DFT results

formula; symmetry; functional; resistivity times mean free path along worst axis [×10⁻¹⁶ Ω m²]
Hf-Be compound HfBe2; No. 191; r²SCAN; 10.5
Ca4LaAg5; P4/mmm; r²SCAN; 19.2
BaYCu10; Pmmm; r²SCAN; 18.7
InZr4AsN2; No. 187; r²SCAN; 29.1